The band of the Si-Si stretch of SiH3 bonded to Si (mixed with the motion of the slab's own bonds; one mode per cell) at the reacting site after the step SiH4(g) → SiH3* + H* (at two neighbouring top atoms (bare Si and bare Si)) on otherwise H-covered Si(111) (1.2 nm² cell) was studied in rev-vdW-DF2 (remark: the product may have lower forms), where its mean length of the stretching bonds equals 2.351 Å.
Within DFT-PBEsol, the band of the symmetric Si-C stretch of CH3 bonded to Si (mixed with the motion of the slab's own bonds; 4 modes per cell) on TMS-functionalized SiO2(101) (α-cristobalite, 2.4 OTMS and 2.4 OH per nm²) (A_cell = 1.6 nm²) (remark: one of several forms of this termination) is found to have a mean length of the stretching bonds of 1.865 Å.